Calculated properties

NiSb (space group No. 194), started as wurtzite; PBEsol; formation energy per atom 0.05 eV/atom [observed: NiSb (γ, P63/mmc): formation enthalpy = -66.2 kJ/mol, or -0.343 eV/atom]
ScGa2AlO6 (space group Cm); PBE (remark: doubtful: it includes the strain energy of another functional's geometry); formation energy per atom -2.56 eV/atom
MoAg (space group No. 221); RPBE; formation energy per atom 0.97 eV/atom
SnSi₂Ge₃ (space group No. 8), Cm order with 44% unlike pairs; PET-MAD-S 1.6 (machine-learned potential); formation energy per atom 0.06 eV/atom
InBN₂ (space group No. 156); PBEsol; formation energy per atom 0.02 eV/atom
AlB₃N₂Sb₂ (space group No. 156); PBEsol; formation energy per atom 0.23 eV/atom
ordered W₀.₅Mo₀.₅SSe (space group No. 187); PBE+D3(BJ); formation energy per atom -0.81 eV/atom
Mo₆Co₄Ni₂B (space group No. 227); PBE; formation energy per atom -0.07 eV/atom